Computed values

RbTcF₆ in R-3m, no. 166 by DFT-r2SCAN -> effective density of states in the valence band at 300 K 3.5e+20 cm⁻³, spacing between the uppermost valence band and the next one of like spin 0.05 eV, absolute energy difference between the majority- and minority-spin VBMs 2.42 eV
GaNb₄Te₈ in R3m, no. 160 by r²SCAN+rVV10 -> effective density of states in the valence band at 300 K 2.2e+20 cm⁻³, spacing between the uppermost valence band and the next one of like spin 0.17 eV, absolute energy difference between the majority- and minority-spin VBMs 0.12 eV
SrPaCl₆ in C2/m, no. 12 by r²SCAN+rVV10 -> effective density of states in the valence band at 300 K 2.5e+21 cm⁻³, spacing between the uppermost valence band and the next one of like spin 2.95 eV, absolute energy difference between the majority- and minority-spin VBMs 2.97 eV
RbBiMnCl6 in P-31c by r²SCAN+U+rVV10 -> effective density of states in the valence band at 300 K 9.3e+20 cm⁻³, spacing between the uppermost valence band and the next one of like spin 0.00 eV, absolute energy difference between the majority- and minority-spin VBMs 0.37 eV
KGdP₂O₇·2H₂O in P2₁/c, no. 14 by DFT-r2SCAN -> effective density of states in the valence band at 300 K 9.3e+20 cm⁻³, spacing between the uppermost valence band and the next one of like spin 0.00 eV, absolute energy difference between the majority- and minority-spin VBMs 0.04 eV
NaCuGaF₆ in P-31c, no. 163 by DFT-r2SCAN -> effective density of states in the valence band at 300 K 2.1e+21 cm⁻³, spacing between the uppermost valence band and the next one of like spin 0.00 eV, absolute energy difference between the majority- and minority-spin VBMs 0.71 eV
Na₃Cr₂TiSe₆ in C2/m, no. 12 by DFT-r2SCAN -> effective density of states in the valence band at 300 K 3e+19 cm⁻³, spacing between the uppermost valence band and the next one of like spin 1.06 eV, absolute energy difference between the majority- and minority-spin VBMs 0.95 eV
LiCeO2 in P21/c by r²SCAN+U -> effective density of states in the valence band at 300 K 3.2e+21 cm⁻³, spacing between the uppermost valence band and the next one of like spin 0.00 eV, absolute energy difference between the majority- and minority-spin VBMs 2.73 eV